At the DFT-HSE06 level, In-substitutional Al in freestanding ML InSe shows a most stable charge with Fermi level in mid gap of 0.00 e and an only stable charge of 0.00 e.
At the DFT-HSE06 level, substitutional N on the S sublattice next to an adjacent V_S in the same S sublayer of unsupported monolayer 2H-WS$_{2}$ shows a most stable charge with Fermi level in mid gap of -1 e, a highest stable charge of 0.00 e and a lowest stable charge of -1 e.
According to dielectric-dependent range-separated hybrid r2SCAN, N_S in freestanding 1L MoS$_{2}$ (2H phase, biaxial strain ε = −2%) has a most stable charge with Fermi level in mid gap of -1 e, a highest stable charge of 1 e and a lowest stable charge of -1 e.
At the r2SCAN+rVV10 level, the Cl_Se + V_Se pair on opposite faces of a free-standing 2H-WSe$_{2}$ monolayer shows a most stable charge with Fermi level in mid gap of 0.00 e.
According to rev-vdW-DF2, Co on Mo's site in free-standing monolayer 2H-MoTe2 has a most stable charge with Fermi level in mid gap of 0.00 e.
At the dielectric-dependent range-separated hybrid r2SCAN level, ruthenium adatom on a free-standing trigonal-prismatic (2H) MoSe$_{2}$ monolayer shows a most stable charge with Fermi level in mid gap of 0.00 e, a highest stable charge of 1 e and a lowest stable charge of -1 e.
At the r2SCAN+rVV10 level, substrate-free 1L black phosphorus (phosphorene) with one adsorbed Cl atom shows a most stable charge with Fermi level in mid gap of 0.00 e.
At the rev-vdW-DF2 level, Ga-substitutional Sb in freestanding ML GaTe shows a most stable charge with Fermi level in mid gap of 0.00 e.
At the DFT-HSE06 level, Sb_B defect in a freestanding h-BN monolayer (remark: a charge is only barely stable) shows a most stable charge with Fermi level in mid gap of 0.00 e, a highest stable charge of 0.00 e and a lowest stable charge of -1 e.
At the DFT-HSE06 level, the intra-sublayer Se divacancy in free-standing 1T-phase monolayer PtSe$_{2}$ shows a most stable charge with Fermi level in mid gap of 0.00 e, a highest stable charge of 1 e and a lowest stable charge of -1 e.